the study of doping limits (r2SCAN, against HSE06's band edges) gives Ga₂GeS [No. 122] an n-type pinning energy below the CBM of 0.29 eV, an E_F − E_V at the p-type doping limit of 0.21 eV and a higher of the two doping limits, each measured into the gap from its band edge of 0.29 eV.
the study of doping limits (r2SCAN, against HSE06's band edges) predicts that CuSn12Si16As3 [P1] has an n-type pinning energy below the CBM of 0.51 eV and an E_F − E_V at the p-type doping limit of 0.26 eV.
the study of doping limits (r2SCAN, against HSE06's band edges) predicts that MgInAlTe₄ [No. 82] has an n-type pinning energy below the CBM of 0.52 eV and an E_F − E_V at the p-type doping limit of 0.81 eV.
the study of doping limits (r2SCAN+rVV10, against HSE06's band edges) gives Cu₂Al₂Te₃Se [No. 5] an n-type pinning energy below the CBM of 1.20 eV, an E_F − E_V at the p-type doping limit of -0.22 eV and a lower of the n-type and p-type doping limits of -0.22 eV.
the study of doping limits (r2SCAN, against HSE06's band edges) predicts that Ag₂HgGeS₄ [No. 7] has an n-type pinning energy below the CBM of 0.25 eV and an E_F − E_V at the p-type doping limit of 0.36 eV.
the study of doping limits (r2SCAN+rVV10, against HSE06's band edges) predicts that AgIn2SbTe2 [I-4m2] has an n-type pinning energy below the CBM of -0.19 eV and an E_F − E_V at the p-type doping limit of 0.16 eV.
the study of doping limits (r2SCAN, against HSE06's band edges) gives Cs₂ZnSnTe₄ [No. 121] an n-type pinning energy below the CBM of 0.49 eV.
the study of doping limits (r2SCAN+rVV10, against HSE06's band edges) predicts that NaGe₂N₃ [No. 36] has an n-type pinning energy below the CBM of -0.28 eV, an E_F − E_V at the p-type doping limit of 0.93 eV and a lower of the n-type and p-type doping limits of -0.28 eV.